Calculated properties

LDA run on Y2InGaO6 in R3, #146, [1-100]–[0001] shear strain: +3% finished: theoretical minimum direct energy gap = 2.877 eV